{"compound": "c-boron nitride", "system": "beryllium–silicon complex (Be_{B}–Si_{B}), charge 0, Cs symmetry", "method": "RPBE at r2SCAN's lattice", "average distance between the defect Si atom and 4 neighboring N atoms [Å]": 1.684, "average distance between the defect Be atom and 4 neighboring N atoms [Å]": 1.644}
{"compound": "wurtzite aluminium nitride", "space_group": "P63mc, #186", "system": "silicon–zinc complex (Si_{Al}–Zn_{Al}), charge 0, C1 symmetry", "method": "RPBE at r2SCAN's lattice", "average distance between the defect Si atom and 4 neighboring N atoms [Å]": 1.775}
{"compound": "wurtzite gallium mononitride", "system": "cadmium–silicon complex (Cd_{Ga}–Si_{Ga}), charge 0, C1 symmetry", "method": "RPBE at r2SCAN's lattice", "remark": "the defect has a further local mode, which wasn't calculated", "average distance between the defect Si atom and 4 neighboring N atoms [Å]": 1.772}